Computed values

At the HSE level, Niᵢ in indium phosphide (InP) (zero net charge) (remark: rough, as an atom is too loosely held to be harmonic) shows a Ni–P stretching force constant for the 3 nearest P neighbors of 1.3 eV/Å² and a Ni–In stretching force constant for the 3 nearest In neighbors of 2.3 eV/Å².